DFT results

Formula & Space group & System & Functional & Remark & Result \\
\hline
Ir3Pt3V2 & No. 187 & Mo replacing vanadium (Mo_V) (site 2 of 2), sublattice concentration 1/6 & vdW-DF-C09 & - & density of electronic states g(E) within roughly 0.4 eV on either side of the Fermi level 0.906 states/eV per atom \\
S2Ta & No. 166 & Au replacing Ta (Au_Ta), sublattice concentration 1/8 & r2SCAN+rVV10 & - & density of electronic states g(E) within roughly 0.4 eV on either side of the Fermi level 0.439 states/eV per atom \\
Ge4LaPd10Sc & No. 12 & - & r2SCAN meta-GGA & - & density of electronic states g(E) within roughly 0.4 eV on either side of the Fermi level 0.444 states/eV per atom; energy relative to the composition-weighted average of ScPd5Ge2 and LaPd5Ge2 in their Immm forms 3.102 meV atom⁻¹ \\
SrMgZnGa2 & I-4m2 & Cd substituting for Ga, 1 in 10 & HISS & - & density of electronic states g(E) within roughly 0.4 eV on either side of the Fermi level 0.366 states/eV per atom \\
YRu2BP & Cmcm & - & r2SCAN meta-GGA & - & density of electronic states g(E) within roughly 0.4 eV on either side of the Fermi level 0.500 states/eV per atom \\
Ag3Al2La & No. 191 & Si replacing Al (Si_Al), sublattice concentration 1/12 & DFT (PBEsol) & - & density of electronic states g(E) within roughly 0.4 eV on either side of the Fermi level 0.574 states/eV per atom \\
Ti3AlC & R-3m & - & r2SCAN meta-GGA & - & density of electronic states g(E) within roughly 0.4 eV on either side of the Fermi level 0.651 states/eV per atom \\
Ba3MgO & No. 221 & S replacing O (S_O), sublattice concentration 1/8 & DFT (PBEsol) & - & density of electronic states g(E) within roughly 0.4 eV on either side of the Fermi level 0.977 states/eV per atom \\
Si2Y & No. 191 & Sc replacing Y (Sc_Y), sublattice concentration 1/8 & MS-B86bl & - & density of electronic states g(E) within roughly 0.4 eV on either side of the Fermi level 0.522 states/eV per atom \\
BaAgAl3 & I4mm & neutral Ag-on-Al antisite (5-fold site), 25-atom cell & DFT (PBEsol) & - & density of electronic states g(E) within roughly 0.4 eV on either side of the Fermi level 0.466 states/eV per atom \\
Sc3Hf2ZrN6 & C2/m & neutral Sc-on-Hf antisite, 36-atom cell & r2SCAN meta-GGA & - & density of electronic states g(E) within roughly 0.4 eV on either side of the Fermi level 0.212 states/eV per atom \\
Ba2Ga6IrRu & No. 225 & Pd replacing Ru (Pd_Ru), sublattice concentration 1/4 & HISS & - & density of electronic states g(E) within roughly 0.4 eV on either side of the Fermi level 0.213 states/eV per atom \\
Au2CoInPd & No. 156 & neutral Co-on-Au antisite defect (Co_Au) (8-fold site), 30-site supercell & r2SCAN+rVV10 & - & density of electronic states g(E) within roughly 0.4 eV on either side of the Fermi level 0.477 states/eV per atom; spin polarisation near the Fermi level -2.76 %; net μ_spin per cell 2.101 μ_B; largest on-site spin moment 2.142 μ_B \\
Ca2Zn3 & Immm & - & DFT-LDA & - & density of electronic states g(E) within roughly 0.4 eV on either side of the Fermi level 0.579 states/eV per atom \\
MgAg5Zn & P4/mmm & neutral Mg interstitial, 28-atom cell & HSE06 hybrid DFT & - & density of electronic states g(E) within roughly 0.4 eV on either side of the Fermi level 0.258 states/eV per atom \\
FeIr3 & Pm-3m & Al substituting for Fe, 1 in 8 & r2SCAN-L & - & density of electronic states g(E) within roughly 0.4 eV on either side of the Fermi level 1.019 states/eV per atom; spin polarisation near the Fermi level 22.48 %; net μ_spin per cell 23.06 μ_B; largest on-site spin moment 2.909 μ_B \\
Al6IrRh5 & No. 12 & Ga replacing Al (Ga_Al) (next to 2 Ir and 6 Rh), sublattice concentration 1/18 & DFT-LDA & - & density of electronic states g(E) within roughly 0.4 eV on either side of the Fermi level 0.350 states/eV per atom \\
Ga2PdY & No. 63 & Sn replacing Ga (Sn_Ga), sublattice concentration 1/16 & HSE06 hybrid DFT & - & density of electronic states g(E) within roughly 0.4 eV on either side of the Fermi level 0.310 states/eV per atom \\
Ir5GaAl4 & P4/mmm & neutral Ga-on-Ir antisite (site 1 of 3), 40-atom cell & HSE06 hybrid DFT & - & density of electronic states g(E) within roughly 0.4 eV on either side of the Fermi level 0.235 states/eV per atom \\
Al6Cu7 & No. 166 & - & DFT (PBEsol) & doubtful & density of electronic states g(E) within roughly 0.4 eV on either side of the Fermi level 0.309 states/eV per atom \\
ordered Mg0.5Zn0.5Sc & No. 99 & - & r2SCAN meta-GGA & - & density of electronic states g(E) within roughly 0.4 eV on either side of the Fermi level 0.888 states/eV per atom \\
Mn8NbRu3 & No. 156 & neutral Ru-on-Mn antisite defect (Ru_Mn) (site 2 of 4), 36-site supercell & HSE06 hybrid DFT & - & density of electronic states g(E) within roughly 0.4 eV on either side of the Fermi level 0.732 states/eV per atom \\
AlAu2Mg3Y3 & No. 157 & Ca replacing Mg (Ca_Mg), sublattice concentration 1/9 & r2SCAN meta-GGA & - & density of electronic states g(E) within roughly 0.4 eV on either side of the Fermi level 0.586 states/eV per atom \\
La2PdSi3 & P6/mmm & - & MS-B86bl & - & density of electronic states g(E) within roughly 0.4 eV on either side of the Fermi level 0.412 states/eV per atom \\
Cu8GaSiGe & Imm2 & - & HSE06 hybrid DFT & - & density of electronic states g(E) within roughly 0.4 eV on either side of the Fermi level 0.222 states/eV per atom; energy relative to the composition-weighted average of Cu8GaGe2 and Cu8GaSi2 in their Immm forms 0.267 meV atom⁻¹ \\
Cr2Hf2N5Nb & No. 160 & C replacing N (C_N) (next to 3 Hf and 3 Nb), sublattice concentration 1/20 & r2SCAN meta-GGA & - & density of electronic states g(E) within roughly 0.4 eV on either side of the Fermi level 0.285 states/eV per atom; spin polarisation near the Fermi level 14.98 %; net μ_spin per cell 21.29 μ_B; largest on-site spin moment 2.594 μ_B \\
B2CeCo3 & No. 191 & Ni replacing Co (Ni_Co), sublattice concentration 1/18 & r2SCAN meta-GGA & - & density of electronic states g(E) within roughly 0.4 eV on either side of the Fermi level 0.685 states/eV per atom \\
L21 Co2FeGe & - & Mo replacing Co (Mo_Co), sublattice concentration 1/16 & r2SCAN+rVV10 & - & density of electronic states g(E) within roughly 0.4 eV on either side of the Fermi level 0.238 states/eV per atom; spin polarisation near the Fermi level 51.18 %; net μ_spin per cell 45 μ_B; largest on-site spin moment 3.135 μ_B \\
skutterudite EuFe4P12 & - & Cr replacing Fe (Cr_Fe), sublattice concentration 1/8 & OFR2 & - & density of electronic states g(E) within roughly 0.4 eV on either side of the Fermi level 0.533 states/eV per atom; spin polarisation near the Fermi level 40.01 %; net μ_spin per cell 15.02 μ_B; largest on-site spin moment 6.190 μ_B \\
ordered Ta0.25Nb0.75Al3 & No. 10 & Ge replacing Al (Ge_Al) (site 1 of 6), sublattice concentration 1/24 & DFT-LDA & - & density of electronic states g(E) within roughly 0.4 eV on either side of the Fermi level 0.223 states/eV per atom \\
CaNiN & P42/mmc & C substituting for N, 1 in 8 & HSE06 hybrid DFT & - & density of electronic states g(E) within roughly 0.4 eV on either side of the Fermi level 0.337 states/eV per atom \\
Al4LaPd2Si & No. 129 & Li replacing Pd (Li_Pd) (5-fold site), sublattice concentration 1/8 & r2SCAN meta-GGA & - & density of electronic states g(E) within roughly 0.4 eV on either side of the Fermi level 0.331 states/eV per atom \\